Computed values

Crystal & Case & Theory & Magnetic moment from the spin density inside the H's atomic spheres at a simulation time of 1.77 fs [μ_B] & Magnetic moment from the spin density inside the H's atomic spheres at a simulation time of 4.25 fs [μ_B] & Magnetic moment from the spin density inside the H's atomic spheres at a simulation time of 9.01 fs [μ_B] & Magnetic moment from the spin density inside the H's atomic spheres at a simulation time of 15.47 fs [μ_B] & Magnetic moment from the spin density inside the H's atomic spheres at a simulation time of 22.55 fs [μ_B] \\
\hline
AlN(10$\bar{1}$0):NH$_{2}$,H (NH$_{2}$ on each top Al, H on each top N) & recoil ejection of H from the surface, T = 0 K, cell area A = 0.93 nm², E$_{recoil}$ = 5.518 eV, outward and ⊥ surface, outermost H bound to 1 surface N, single trajectory & r2SCAN molecular dynamics & 0.00 & 0.21 & 0.34 & 0.37 & 0.38 \\